{"formula": "interstitial H in amorphous InGaZnO4 (cooled at 270 K/ps)", "case": "168-atom sample no. 7, Fermi level at the conduction band minimum, against ½H2", "xc": "r²SCAN", "remark": "a learned potential made the glass; the activation energy is too high, to judge by measurements", "E_f + E_m (lowest formation energy, long-range migration barrier), q = +1 [eV]": 0.14}
{"formula": "interstitial H in amorphous Ga2O3", "case": "180-atom sample no. 5, Fermi level at the conduction band minimum, against ½H2", "xc": "HSE06", "remark": "a learned potential made the glass; the activation energy is too high, to judge by measurements", "E_f + E_m (lowest formation energy, long-range migration barrier), q = +1 [eV]": 1.20}